Calculated properties

With ωB97M-V//ωB97X-D3(BJ), we obtain for the gas-phase dissociative electron attachment e⁻ + Rh(iPr-amd)(CO) → Rh(CO) + iPr-amd⁻ (iPr-amd: N,N'-diisopropylacetamidinato) (remark: not checked against measurements) a reaction threshold energy from thermochemistry at 0 K of 1.24 eV. With ωB97M-V//ωB97X-D3(BJ), we obtain for the gas-phase dissociative ionization e⁻ + GaMe2(NMe2) → GaMe2⁺ + NMe2 + 2 e⁻ (remark: not checked against measurements) a reaction threshold energy from thermochemistry at 0 K of 9.28 eV.